Simulation summary

BaCa2Zn2CdSn (R3m) by DFT-HSE06 → calculated VBM–CBM gap 0.0 eV